Calculated properties

1. HfRh8 in #139: r2SCAN interband ε2 (3 eV) 19, interband ε2 (5 eV) 7.3
2. YAuAl in #62: r2SCAN calculated band gap with spin-orbit coupling 0.00 eV